{"formula": "Br4 Cs5 H1", "sg": "I4/m", "xc": "PET-MAD-S 1.6 (machine-learned potential)", "enthalpy of formation [eV atom⁻¹]": -1.74}
{"formula": "Pb2CdSe2Te", "sg": "P-3m1", "xc": "PBEsol", "enthalpy of formation [eV atom⁻¹]": -0.44}
{"formula": "anticotunnite dilithium oxide", "xc": "RPA@r²SCAN", "remark": "doubtful: it includes the strain energy of another functional's geometry", "enthalpy of formation [eV atom⁻¹]": -1.96, "measured": "Li2O (fluorite type, Fm-3m): formation enthalpy = -142.4 kcal/mol (298 K)"}
{"formula": "Ca1 In1 N1 Y2", "sg": "P4/mmm", "xc": "PBEsol", "enthalpy of formation [eV atom⁻¹]": -1.02}
{"formula": "Ag1 Ca2 Pd3", "sg": "R-3m", "xc": "MACE-MPA-0 (machine-learned potential)", "enthalpy of formation [eV atom⁻¹]": -0.63}
{"formula": "Au3 Rh2", "sg": "I4/mmm", "xc": "HSE06", "remark": "doubtful", "enthalpy of formation [eV atom⁻¹]": 0.15}
{"formula": "B4 Y1 Zr1", "sg": "P6/mmm", "xc": "OFR2", "enthalpy of formation [eV atom⁻¹]": -0.86}
{"formula": "Nb1 Pd2", "sg": "I4/mmm", "xc": "vdW-DF", "enthalpy of formation [eV atom⁻¹]": -0.35}
{"formula": "Lu1 O7 Sc1 Ti2", "sg": "C2", "xc": "LDA", "remark": "doubtful: it includes the strain energy of another functional's geometry", "enthalpy of formation [eV atom⁻¹]": -3.61}
{"formula": "Co1 Ni3 Zr8", "sg": "P422", "xc": "r2SCAN", "enthalpy of formation [eV atom⁻¹]": -0.28}
{"formula": "C2 Ta3", "sg": "R-3c", "xc": "HSE06", "enthalpy of formation [eV atom⁻¹]": -0.72}
{"formula": "B2 O6 Sn1 Ti1", "sg": "R-3", "xc": "r²SCAN+rVV10", "enthalpy of formation [eV atom⁻¹]": -2.55}